compound	system	functional	remark	most stable defect charge state at the valence-band edge of 4H-SiC [e]	stable charge state at the CBM of 4H-SiC [e]
substitutional C on the Si site near the interface of SiO2 on the polar faces of 4H-SiC, model 3	5.1 Å deep in a-SiO2 on Si-face 4H-SiC (0001), interface 1, 4 O neighbours	HISS	one site in one model; shallow levels aren't counted	0.00	-1
V_C near the Al2O3/4H-SiC(0001) interface	in 4H-SiC at a depth of 4.0 Å from its Si-face (0001) interface with Al2O3 (no. 1), 4 Si in the site's first shell	HISS	one site in one model; shallow levels aren't counted	2	-2